Calculated properties

According to DFT-r2SCAN, the point defect Cu_i in Ge (at the measured lattice, charge +1, atom: Ge with 4 Ge at 2.45 to 2.49 Å and 1 Cu at 2.53 Å, 2.5 Å from the defect) has a Ge Bader charge q (ground state) of -0.07 e and a Ge Bader charge variation ΔQ with respect to the perfect lattice of -0.07 e.